Calculated properties

At the r²SCAN+rVV10 shifted to the HSE06 gap level, C₁₁H₁₀O₃ in P2₁ shows a refractive index for 589 nm light polarised parallel to the b-axis of 1.57, a refractive index at 589 nm for light polarized at 27° to a of 1.87 and a refractive index n for 589 nm light polarised at 18° to the c axis of 2.59.
According to r²SCAN shifted to the HSE06 gap, NbVIr2Ge2 in Pm has a refractive index n for 589 nm light polarised at 31° to the c axis of 6.26, a refractive index at 589 nm for light polarized at 12° to a of 6.36 and a refractive index for 589 nm light polarised parallel to the b-axis of 6.48.
According to r²SCAN+U shifted to the HSE06 gap, Co1 O5 Te2 in Pnma has a RI at 589 nm (along a) of 2.19, a refractive index for 589 nm light polarised parallel to the b-axis of 2.25 and a refractive index along the c axis at 589 nm of 2.11.
According to r²SCAN+U shifted to the HSE06 gap, H2 Mn1 O8 S2 in P2₁/c has a refractive index n for 589 nm light polarised at 8° to the c axis of 1.56, a refractive index for 589 nm light polarised parallel to the b-axis of 1.58 and a principal refractive index at 589 nm (axis close to the bc-plane normal) of 1.59.